DFT results

DFT (r2SCAN) predicts that monoclinic Ga2BiSbS4 in P2, No. 3 has an average distance between Bi and its 2 nearest neighbours of 2.771 Å and an average distance between Sb and its 2 nearest neighbours of 2.726 Å.
DFT (r2SCAN) predicts that orthorhombic SrCaZnBiAs in Cmc2_1, No. 36 has an average distance between Bi and its 2 nearest neighbours of 2.760 Å.
DFT-PBEsol predicts that monoclinic CdBi2Te2Se2 in C2, No. 5 has an average distance between Bi and its 2 nearest neighbours of 2.845 Å.